{"formula": "non-crystalline Ga-Zn oxide of metal composition Ga:Zn = 2:1", "case": "O atom (bonded to 2 Ga and 1 Zn; 3.44 Å from the defect) at interstitial H (charge +1; as a hydroxyl; nearest metals Ga at 2.3 Å, Ga at 2.6 Å, Ga at 2.7 Å, Ga at 3.1 Å and Ga at 3.3 Å)", "xc": "LAK on r2SCAN geometries", "remark": "such values missed their lab check; a learned potential made the glass; includes a lasting rearrangement of the glass", "¹⁷O quadrupolar coupling constant C_Q [MHz]": 6.24}
{"formula": "non-crystalline In-Ga oxide of metal composition In:Ga = 1:1", "case": "O atom (bonded to 3 In and 1 Ga at 1.84 to 2.32 Å), pristine structure from quench run 6", "xc": "r2SCAN with semicore states", "remark": "such values missed their lab check; a learned potential made the glass", "¹⁷O quadrupolar coupling constant C_Q [MHz]": 2.67}
{"formula": "non-crystalline In-Zn oxide of metal composition In:Zn = 5:1", "case": "O atom (bonded to 4 In; 3.40 Å from the defect) at interstitial H (charge -1; as H on metal; nearest metals In at 1.7 Å, In at 2.5 Å, In at 3.1 Å, In at 3.3 Å and In at 3.4 Å)", "xc": "r2SCAN meta-GGA", "remark": "such values missed their lab check; a learned potential made the glass; usually not the lowest form at this charge; includes a lasting rearrangement of the glass", "¹⁷O quadrupolar coupling constant C_Q [MHz]": 2.80, "asymmetry parameter η of the electric field gradient tensor": 0.30}
{"formula": "InGaZnO4 (amorphous)", "case": "O atom (bonded to 1 In, 1 Ga and 1 Zn; 2.56 Å from the defect) at an O vacancy holding one H (charge -1; as H on metal; the missing O was bonded to 2 Ga and 1 Zn; nearest metals Ga at 1.4 Å, Zn at 1.9 Å, Ga at 2.3 Å, Ga at 3.0 Å and Zn at 3.4 Å)", "xc": "LAK on r2SCAN geometries", "remark": "such values missed their lab check; a learned potential made the glass; it may ionize in a larger cell; metals trap two of the electrons, and in HSE06 such forms are almost never as stable as charge +1", "¹⁷O quadrupolar coupling constant C_Q [MHz]": 4.76}
{"formula": "a-In–Ga–Zn–O with cation ratio In:Ga:Zn = 4:1:1", "case": "O atom (bonded to 2 In and 1 Ga; 2.51 Å from the defect) at an O vacancy (charge +2; the missing O was bonded to 2 In and 1 Zn; nearest metals Zn at 1.9 Å, In at 1.9 Å, In at 2.3 Å, In at 3.1 Å and In at 3.2 Å)", "xc": "HSE06 on r2SCAN geometries", "remark": "such values missed their lab check; a learned potential made the glass", "¹⁷O quadrupolar coupling constant C_Q [MHz]": 5.50}
{"formula": "amorphous In-Ga-Zn oxide (In:Ga:Zn = 2:3:1)", "case": "O atom (bonded to 3 In and 1 Zn at 1.98 to 2.20 Å), defect-free, quenched sample 5", "xc": "LAK on r2SCAN geometries", "remark": "such values missed their lab check; a learned potential made the glass", "¹⁷O quadrupolar coupling constant C_Q [MHz]": -1.87}
{"formula": "non-crystalline In-Ga oxide of metal composition In:Ga = 1:2", "case": "O atom (bonded to 3 Ga; 2.85 Å from the defect) at an O vacancy (charge +2; the missing O was bonded to 3 Ga; nearest metals Ga at 2.2 Å, Ga at 2.6 Å, Ga at 2.6 Å, Ga at 3.1 Å and Ga at 3.2 Å)", "xc": "LAK on r2SCAN geometries", "remark": "such values missed their lab check; a learned potential made the glass; includes a lasting rearrangement of the glass", "¹⁷O quadrupolar coupling constant C_Q [MHz]": 5.04}
{"formula": "a-In–Ga–Zn–O with cation ratio In:Ga:Zn = 1:2:1", "case": "O atom (neighbours Ga at 1.84 Å (which has 4 O), Zn at 1.88 Å (4 O), Zn at 1.94 Å (3 O); 2.67 Å from the defect) at an O vacancy holding one H (charge -1; as H on metal; the missing O was bonded to 2 In and 1 Ga; nearest metals Zn at 1.6 Å, Ga at 1.7 Å, In at 2.3 Å, In at 2.5 Å and In at 3.7 Å)", "xc": "r2SCAN meta-GGA", "remark": "such values missed their lab check; a learned potential made the glass; metals trap two of the electrons, and in HSE06 such forms are almost never as stable as charge +1", "¹⁷O quadrupolar coupling constant C_Q [MHz]": -4.99, "asymmetry parameter η of the electric field gradient tensor": 0.86}